Compound & System & Functional & Remark & Result \\
\hline
2H-WSe$_{2}$ (space group P63/mmc) with V replacing 4.17% of the W atoms (6.7×10²⁰ cm⁻³) & periodically doped layered bulk, dopants neutral, r2SCAN+rVV10 cell kept as before doping & r2SCAN+rVV10 & not checked against measurements; rough, as the carriers share unlike valleys & average linear lattice strain if the cell were allowed to relax -0.133 %; stress-free strain along c -0.652 %; relative change in lattice parameter perpendicular to c at zero stress 0.127 %; relative change in lattice parameter per unit dopant concentration -1.98 Å3; calculated band gap change due to dopant-induced lattice strain alone -0.032 eV \\
silicon (space group Fd-3m) substitutionally doped with selenium to 3.9×10²⁰ atoms/cm³ (0.781 atomic percent) & neutral dopants on a regular lattice, r2SCAN cell of the dopant-free crystal & DFT-r2SCAN & - & average linear lattice strain if the cell were allowed to relax 0.048 %; relative change in lattice parameter per unit dopant concentration 1.25 Å3 \\
F-43m 3C-SiC with 1.56% Pb occupancy of the Si site (7.6×10²⁰ cm⁻³) & neutral dopants on a regular lattice, r2SCAN cell of the dopant-free crystal & DFT-r2SCAN & not checked against measurements & average linear lattice strain if the cell were allowed to relax 0.319 %; relative change in lattice parameter per unit dopant concentration 4.22 Å3; calculated band gap change due to dopant-induced lattice strain alone 0.006 eV \\
ZnTe (F-43m) with P replacing 3.12% of the Te atoms (5.6×10²⁰ cm⁻³) & periodic dopants (q = 0), undoped r2SCAN+rVV10 cell & DFT-r2SCAN & not checked against measurements & average linear lattice strain if the cell were allowed to relax -0.386 %; relative change in lattice parameter per unit dopant concentration -6.94 Å3; calculated band gap change due to dopant-induced lattice strain alone 0.059 eV \\
GaAs (F-43m) with Y on 1.56% of the Ga sites (3.4×10²⁰ cm⁻³) & periodic array of neutral dopants, at the undoped r2SCAN lattice & DFT-r2SCAN & - & average linear lattice strain if the cell were allowed to relax 0.250 %; relative change in lattice parameter per unit dopant concentration 7.29 Å3 \\
Lu-doped InGaZnO$_{4}$ (R3m, 6.25% of Ga sites, 7.7×10²⁰ cm⁻³) & charge-neutral periodic doped supercell, Ga and Zn in different crystal layers, at the pristine r2SCAN lattice parameters & DFT-r2SCAN & not checked against measurements & average linear lattice strain if the cell were allowed to relax 0.257 %; stress-free strain along c 0.293 %; relative change in lattice parameter perpendicular to c at zero stress 0.239 %; relative change in lattice parameter per unit dopant concentration 3.35 Å3; calculated band gap change due to dopant-induced lattice strain alone -0.031 eV \\
InGaZnO4 (R3m) with W on 6.25% of the Zn sites (7.7×10²⁰ cm⁻³) & crystal with Ga and Zn in separate layers, periodic array of neutral dopants, at the undoped r2SCAN lattice, site symmetry 3m & DFT-r2SCAN & not checked against measurements & average linear lattice strain if the cell were allowed to relax 0.363 %; stress-free strain along c 0.473 %; relative change in lattice parameter perpendicular to c at zero stress 0.308 %; relative change in lattice parameter per unit dopant concentration 4.73 Å3; calculated band gap change due to dopant-induced lattice strain alone -0.045 eV \\
bulk ZnSe (F-43m) in which Cl substitutes for 6.25% of the Se (N_Cl = 1.4×10²¹ cm⁻³) & neutral dopants on a regular lattice, r2SCAN cell of the dopant-free crystal & DFT-r2SCAN & not checked against measurements; rough, as the carriers share unlike valleys & average linear lattice strain if the cell were allowed to relax 0.508 %; relative change in lattice parameter per unit dopant concentration 3.69 Å3; calculated band gap change due to dopant-induced lattice strain alone -0.065 eV \\
CdTe (F-43m) with As replacing 1.56% of the Te atoms (2.3×10²⁰ cm⁻³) & periodic dopants (q = 0), undoped r2SCAN+rVV10 cell & DFT-r2SCAN & not checked against measurements & average linear lattice strain if the cell were allowed to relax -0.125 %; relative change in lattice parameter per unit dopant concentration -5.53 Å3; calculated band gap change due to dopant-induced lattice strain alone 0.012 eV \\
bulk SiGe (F-43m) in which S substitutes for 6.25% of the Ge (N_S = 1.5×10²¹ cm⁻³) & ordered alloy phase, periodic dopants in the neutral charge state, lattice vectors of the r2SCAN-relaxed undoped host & DFT-r2SCAN & not checked against measurements & average linear lattice strain if the cell were allowed to relax -0.027 %; relative change in lattice parameter per unit dopant concentration -0.18 Å3; calculated band gap change due to dopant-induced lattice strain alone -0.001 eV \\
2H-WSe$_{2}$ (space group P63/mmc) doped with 2.0×10²¹ cm⁻³ bromine occupying 6.25% of the selenium sites & periodically doped layered bulk, dopants neutral, r2SCAN+rVV10 cell kept as before doping & r2SCAN+rVV10 & not checked against measurements; rough, as the carriers share unlike valleys & average linear lattice strain if the cell were allowed to relax -0.021 %; stress-free strain along c 0.057 %; relative change in lattice parameter perpendicular to c at zero stress -0.059 %; relative change in lattice parameter per unit dopant concentration -0.10 Å3; calculated band gap change due to dopant-induced lattice strain alone 0.003 eV \\
AlP (F-43m) with S replacing 1.56% of the P atoms (3.8×10²⁰ cm⁻³) & neutral dopants on a regular lattice, r2SCAN cell of the dopant-free crystal & DFT-r2SCAN & not checked against measurements & average linear lattice strain if the cell were allowed to relax -0.053 %; relative change in lattice parameter per unit dopant concentration -1.38 Å3; calculated band gap change due to dopant-induced lattice strain alone -0.003 eV \\